Bi₁₂YO₂₀ [I23] by r²SCAN => density ρ 9.09 g/cm3
NpPdSr₂O₆ [C2/m] by r²SCAN shifted to the HSE06 gap => refractive index at 589 nm for light polarized almost perpendicular to the bc plane 2.16, refractive index for 589 nm light polarised parallel to the b-axis 2.36, refractive index at 589 nm at 6° to the c axis 2.38
SrScZn2Ga2 [P-3m1] by r²SCAN => imaginary part of the interband dielectric function at 0.5 eV 22, imaginary part of the interband dielectric function at 0.75 eV 12, imaginary part of the interband dielectric function at 1 eV 14, imaginary part of the interband dielectric function at 1.25 eV 16, imaginary part of the interband dielectric function at 1.5 eV 20, imaginary part of the interband dielectric function at 2 eV 22
Na2Mg(H2P2O7)2·4H2O [P21/m] by r²SCAN + spin-orbit coupling => valence-band spin-splitting energy 0.00 meV, spin-splitting coefficient αVB 0.00 eV Å, conduction-band spin splitting Δc 0.00 meV, conduction band spin splitting parameter αc 0.00 eV Å